Compound	Symmetry	System	Theory	Result
S₃TeZn₄	Amm2, No. 38	-	HISS	calculated direct band gap 2.109 eV
L12 Co₃Ti	Pm3̄m, No. 221	+0.75% biaxial strain in the (001) plane	DFT-PBEsol	electronic density of states near the Fermi level (within about 0.2 eV) 1.282 states/eV per atom; mean Fermi velocity ⟨vF⟩ 2.313 10⁵ m/s; spin polarisation near the Fermi level -49.45 %; largest local magnetic moment (spin contribution) 1.027 μB; strain energy per atom 0.826 meV/atom; average in-plane stress (tensile positive) 1.787 GPa